{"compound": "intermediate in the aqueous cleavage of the Si-Ge bond of Si(GeH3)(OH)2-GeH3 (a cluster model of SiGe) by acid hydrolysis with H3O⁺", "system": "3 further explicit waters, etchant at 1 mol/L, direct path with no adduct; at this point: with the bond broken and a new group on the center", "method": "B3LYP-D4/C-PCM", "Si–Ge_LG distance (LG: leaving group) [angstrom]": 4.248}
{"compound": "gaseous LuBr2", "system": "name: lutetium dibromide", "method": "binary-encounter-Bethe (BEB) theory on Hartree-Fock orbitals with an ωB97M-V threshold", "remark": "not checked against measurements; Hartree-Fock's electronic state may differ from DFT's", "total electron-impact ionization cross section Q_ion(8 eV) [Å²]": 0.178, "total electron-impact ionization cross section Q_ion(10 eV) [Å²]": 0.535, "total electron-impact ionization cross section Q_ion(12 eV) [Å²]": 1.12, "total electron-impact ionization cross section Q_ion(15 eV) [Å²]": 3.44, "total electron-impact ionization cross section Q_ion(20 eV) [Å²]": 6.55, "total electron-impact ionization cross section Q_ion(30 eV) [Å²]": 9.88}
{"compound": "gas-phase reaction AlCl2(Me-amd) → AlCl(Me-amd) + Cl", "system": "Me-amd: N,N'-dimethylacetamidinato", "method": "ωB97M-V//PBE0-D3(BJ)", "remark": "not checked against measurements; a structure keeps a stray imaginary mode", "bond strength as the dissociation enthalpy at T = 298 K [kJ mol⁻¹]": 531.3, "reaction Gibbs free energy at 298 K and 1 bar [kJ mol⁻¹]": 491, "reaction Gibbs free energy at 500 K and 1 bar [kJ mol⁻¹]": 463, "reaction Gibbs free energy at 700 K and 1 bar [kJ mol⁻¹]": 434}
{"compound": "D022 Al3Nb(112) / 7.3 F atoms per nm² / D022 Al3Nb(112) junction", "system": "aligned leads with parallel close-packed rows, layers given bottom to top", "method": "r²SCAN + Landauer transport", "remark": "this method missed its lab check on sharp joins of pure metals; an idealized interface; sensitive to the cell, as the crystal has few channels; a lower structure may exist", "resistance–area product (RA) [fΩ m²]": 14.3, "average reflection probability R [%]": 58.9, "Landauer–Büttiker conductance per unit area [×10¹⁵ S/m²]": 0.04127}
{"compound": "gas-phase dissociative ionization e⁻ + SiF3(OMe) → SiF3 + OCH3⁺ (rearranged) + 2 e⁻", "method": "CCSD(T)//ωB97X-D3(BJ)", "remark": "not checked against measurements", "0 K thermochemical limit for the reaction [eV]": 12.63}
{"compound": "MgO", "space_group": "Fm-3m", "system": "B on Mg's site next to F on O's site, charge +1, Cs symmetry, local vibrational mode: the 2nd highest of 3", "method": "PBEsol at r²SCAN's lattice", "remark": "its lab check passed, but had no case like this", "harmonic vibrational wavenumber [cm-1]": 715}
{"compound": "gaseous As(OH)3", "system": "name: trihydroxyarsine", "method": "ωB97M-V//ωB97X-D3(BJ)", "proportion of As 4p character in the extra electron's orbital at the fragmented anion geometry [%]": 69, "proportion of O 2p character in the extra electron's orbital at the fragmented anion geometry [%]": 27, "portion of the attached electron's MO in the fragmented anion not spanned by the occupied free-atom shells [%]": 4, "square root of the mean-square radius of the fragmented anion's excess-electron orbital [angstrom]": 1.8}
{"compound": "gas-phase dissociation TeH(OSiMe3) → TeH + OSiMe3", "method": "ωB97M-V//ωB97X-D3(BJ)", "remark": "not checked against measurements", "D_0 [eV]": 2.58}
{"compound": "InP", "space_group": "F-43m", "system": "(110)[1-10] shear loading, all other σij = 0", "method": "RPBE", "Cauchy shear stress τ under 1.4% shear deformation [GPa]": 0.29, "Cauchy shear stress τ under 3.5% shear deformation [GPa]": 0.71, "Cauchy shear stress τ under 7% shear deformation [GPa]": 1.40, "Cauchy shear stress τ under 10.5% shear deformation [GPa]": 2.06, "Cauchy shear stress τ under 14% shear deformation [GPa]": 2.66, "Cauchy shear stress τ under 17.5% shear deformation [GPa]": 3.21}
{"compound": "amorphous-phase InGaZnO4", "system": "O atom (bonded to 1 In, 1 Ga and 2 Zn; 2.89 Å from the defect) at interstitial H (charge +1; as a hydroxyl; nearest metals Zn at 2.2 Å, In at 2.6 Å, Ga at 2.7 Å, In at 2.8 Å and Ga at 2.9 Å)", "method": "DFT-r2SCAN", "remark": "not checked against measurements; a learned potential made the glass; without the cell's charged background, about 0.2 eV higher per unit of positive charge; with the core hole its sign may differ", "initial-state O 1s core-level binding energy shift relative to the O average in the defect-free film [eV]": -0.21, "change in the atom's initial-state O 1s binding energy on introducing the defect [eV]": -0.38}
{"compound": "amorphous-phase In2O3", "system": "O atom (neighbours In at 2.02 Å (which has 5 O), In at 2.03 Å (6 O), In at 2.06 Å (5 O)), no defects, quench #2, broadening = 1 eV, energy calibrated to expt. ZnO peak", "method": "r²SCAN with a full core hole", "remark": "not checked against measurements; a learned potential made the glass", "O K-edge XANES peak height (absolute cross section, peak 1 of 3) [Mb]": 0.92, "maximum cross-section σ_max of O K-edge absorption peak 2 of 3 [Mb]": 0.75, "photoabsorption cross-section σ at the 3rd of 3 O K-edge peaks [Mb]": 0.42}
{"compound": "a-Si3N4 slab terminated by NH2 (4.3 nm⁻²) and NH (4.3 nm⁻²)", "system": "reaction N-H* + MoO2Cl2 → N-MoO2Cl* + HCl at a full inhibitor layer of benzoic acid (bound by PhCOOH + NH2* → C7H5O2* + NH3; 4.3 per nm²), supercell area 1.16 nm², p_gas = 10 Pa", "method": "transition-state theory on optB88-vdW//r²SCAN+rVV10", "remark": "not checked against measurements; an unconfirmed saddle; its edge-sharing tetrahedra may be unusually reactive; one patch of a glass that a learned potential made; the slab has a lower form; with estimated vibrations", "log10(r_net / s⁻¹) per site at 250 °C, competing reactions neglected": -20.1, "log10(r_net / s⁻¹) per site at 400 °C, competing reactions neglected": -15.7, "log10(r_net / s⁻¹) per site at 550 °C, competing reactions neglected": -12.8}